Calculated properties

monoclinic ordered BaPt3Sn0.5Ge0.5 (space group C2/m, #12), neutral interstitial Pt, 30-atom simulation cell, with respect to the elemental phases by r²SCAN+SOC (remark: doubtful: it includes the strain energy of another functional's geometry) → E_f 0.78 eV
tetragonal Au9Ag2Sn (space group P4/mmm, #123), neutral Ag vacancy defect, 24-atom simulation cell, with respect to the elemental phases by HSE (remark: doubtful: it includes the strain energy of another functional's geometry) → E_f 0.77 eV
CoCl3, neutral Co vacancy defect in a sheet, chlorine-rich, 32 atoms/cell by GGA-PBEsol (remark: doubtful) → E_f 1.30 eV
tetragonal MgSc2Ge2 (space group P4/mbm, #127), neutral interstitial C, 30-atom simulation cell, with respect to the elemental phases by HSE (remark: doubtful: it includes the strain energy of another functional's geometry) → E_f 0.36 eV
cubic LiCu3TiTe4 (space group P-43m, #215), neutral Cu vacancy defect, 36-atom simulation cell, with respect to the elemental phases by GGA-PBEsol (remark: doubtful) → E_f 0.77 eV
tetragonal Ta3Si2 (space group P4/mbm, #127), neutral interstitial H, silicon-rich, 30 atoms/cell by GGA-PBEsol → E_f 0.07 eV
trigonal Mg6ZnAl (space group P3m1, #156), neutral Zn-on-Mg antisite defect (site 2 of 2), 72-atom simulation cell, with respect to the elemental phases by HSE (remark: doubtful: it includes the strain energy of another functional's geometry) → E_f 0.01 eV
tetragonal Ga2BAs3 (space group I-4m2, #119), neutral Ga vacancy defect, 54-atom simulation cell, with respect to the elemental phases by PET-OMat-S (machine-learned potential) → E_f 1.87 eV
orthorhombic ordered Zr2.5Ti2.5Ge3 (space group Amm2, #38), neutral Ge-on-Ti antisite defect (8-fold site), 32-atom simulation cell, with respect to the elemental phases by GGA-PBEsol → E_f 1.91 eV
monoclinic La6SiP2S3 (space group C2/m, #12), neutral P-on-S antisite defect (site 1 of 2), 36-atom simulation cell, with respect to the elemental phases by HSE (remark: doubtful: it includes the strain energy of another functional's geometry) → E_f 1.21 eV
rhombohedral SnGe4Si9 (space group R3m, #160), neutral interstitial H, 42-atom simulation cell, with respect to the elemental phases by r²SCAN → E_f 1.48 eV
monoclinic Hf2SnSe5Te (space group Cm, #8), neutral Se vacancy defect (site 4 of 5), 27-atom simulation cell, with respect to the elemental phases by PET-MAD-S 1.6+D3(BJ) (machine-learned potential) → E_f 1.88 eV
tetragonal Ba4Sr5Ir (space group I4/mmm, #139), neutral interstitial Ir, 30-atom simulation cell, with respect to the elemental phases by HSE (remark: doubtful: it includes the strain energy of another functional's geometry) → E_f -0.22 eV
orthorhombic In5GaP2Sb4 (space group Pmm2, #25), neutral In vacancy defect (site 5 of 5), 24-atom simulation cell, with respect to the elemental phases by SevenNet-0 (machine-learned potential) → E_f 1.80 eV
monoclinic ordered Mg0.5Hg0.5SnTe2 (space group P2/m, #10), neutral interstitial Li, 32-atom simulation cell, with respect to the elemental phases by AM05 (remark: doubtful: it includes the strain energy of another functional's geometry) → E_f -0.87 eV
FeNi7 (space group P4/mmm), neutral Fe-on-Ni antisite (site 3 of 3), 32-atom cell, Ni-rich by r²SCAN → E_f -0.12 eV
hexagonal La2RhSi3 (space group P6/mmm, #191), neutral interstitial N, 24-atom simulation cell, with respect to the elemental phases by HSE (remark: doubtful: it includes the strain energy of another functional's geometry) → E_f 0.17 eV
tetragonal Ba2Ag4Zn3Ga (space group P-4m2, #115), neutral Ag vacancy defect (site 2 of 3), 30-atom simulation cell, with respect to the elemental phases by vdW-DF2 (remark: doubtful: it includes the strain energy of another functional's geometry) → E_f 0.06 eV
Mg4Rh2AuCu (space group R-3m), neutral Rh-on-Cu antisite, 32-atom cell, from the pure elements by HSE (remark: doubtful: it includes the strain energy of another functional's geometry) → E_f -1.61 eV
tetragonal MoPd2 (space group I4/mmm, #139), neutral Pd vacancy defect, palladium-rich, 27 atoms/cell by GGA-PBEsol → E_f 2.35 eV
NaCl-type YSe, neutral interstitial H, selenium-rich, 32 atoms/cell by r²SCAN → E_f -0.11 eV
hexagonal ordered Hf2CSi0.5Ge0.5 (space group P-6m2, #187), neutral Hf vacancy defect (site 2 of 2), 32-atom simulation cell, with respect to the elemental phases by r²SCAN+rVV10 (remark: doubtful: it includes the strain energy of another functional's geometry) → E_f 4.66 eV
tetragonal RuPt4Pd3 (space group I4/mmm, #139), neutral interstitial C, 32-atom simulation cell, with respect to the elemental phases by r²SCAN+SOC (remark: doubtful: it includes the strain energy of another functional's geometry) → E_f 1.16 eV
rhombohedral CdAl4P4Se (space group R3m, #160), neutral interstitial Al, 40-atom simulation cell, with respect to the elemental phases by HSE → E_f 3.76 eV